Calculated properties

AgCuSnSe<sub>3</sub> in Cm / DFT-PBEsol (remark: doubtful) / average DOS within approximately ±0.2 eV of the Fermi level: 0.092 states/eV per atom
Co<sub>3</sub>Ag in Imm2 / DFT-PBEsol / average DOS within approximately ±0.2 eV of the Fermi level: 0.890 states/eV per atom / spin polarisation near the Fermi level: -63.16 % / largest local magnetic moment (spin contribution): 1.695 μ_B
Pt<sub>2</sub>Al<sub>3</sub> in P-3m1, P = 12 GPa / DFT-PBE / average DOS within approximately ±0.2 eV of the Fermi level: 0.167 states/eV per atom / free-carrier plasma energy averaged over all directions: 5.566 eV / Drude ħω_p (ab-plane component): 6.077 eV / Drude plasma frequency for light polarized along c: 4.367 eV / ⟨ρλ⟩ (orientational average): 16.52 10⁻¹⁶ Ω m² / (ρλ)_ab: 13.84 10⁻¹⁶ Ω m²
ordered Zr<sub>0.5</sub>Ti<sub>0.5</sub>Ge<sub>0.5</sub>Si<sub>1.5</sub> in C2, biaxial ε<sub>∥</sub> = -1%, (001) plane / DFT-PBE / average DOS within approximately ±0.2 eV of the Fermi level: 0.359 states/eV per atom / elastic strain energy: 2.907 meV atom⁻¹ / average in-plane normal stress (+ tensile, − compressive): -2.989 GPa
ordered Si<sub>0.5</sub>Sn<sub>0.5</sub> in R-3m / optB88-vdW / average DOS within approximately ±0.2 eV of the Fermi level: 0.171 states/eV per atom / mean carrier speed at the Fermi energy: 4.370 10⁵ m/s / modulus of rigidity (Hill average): 24.75 GPa / E<sub>Hill</sub>: 63.04 GPa / C<sub>11</sub>: 73.26 GPa / C<sub>12</sub>: 32.06 GPa
LiMg<sub>2</sub>Zn in Fm-3m / vdW-DF-C09 / average DOS within approximately ±0.2 eV of the Fermi level: 0.247 states/eV per atom / mean carrier speed at the Fermi energy: 11.22 10⁵ m/s / modulus of rigidity (Hill average): 39.03 GPa / E<sub>Hill</sub>: 93.47 GPa / C<sub>11</sub>: 76.54 GPa / C<sub>12</sub>: 38.96 GPa
C15 ThRu<sub>2</sub>, (001) in-plane biaxial strain of +2%, no out-of-plane cell relaxation / WC / average DOS within approximately ±0.2 eV of the Fermi level: 1.271 states/eV per atom
Cd3In in R-3m / DFT-PBEsol / average DOS within approximately ±0.2 eV of the Fermi level: 0.347 states/eV per atom / mean carrier speed at the Fermi energy: 10.25 10⁵ m/s
rock-salt ZrN in Fm-3m, biaxial ε<sub>∥</sub> = +3%, (001) plane / DFT-r2SCAN / average DOS within approximately ±0.2 eV of the Fermi level: 0.339 states/eV per atom / mean carrier speed at the Fermi energy: 9.895 10⁵ m/s / elastic strain energy: 37.73 meV atom⁻¹ / average in-plane normal stress (+ tensile, − compressive): 15.40 GPa
TiAl in Pm-3m, on the lattice of ScAl / DFT-PBEsol / average DOS within approximately ±0.2 eV of the Fermi level: 1.470 states/eV per atom / mean carrier speed at the Fermi energy: 2.413 10⁵ m/s
AlLi in P-6m2 / DFT-PBEsol / average DOS within approximately ±0.2 eV of the Fermi level: 0.277 states/eV per atom / mean carrier speed at the Fermi energy: 9.324 10⁵ m/s
LaPdInO<sub>4</sub> in I4mm, P = 8 GPa / DFT-PBE (remark: doubtful) / average DOS within approximately ±0.2 eV of the Fermi level: 0.090 states/eV per atom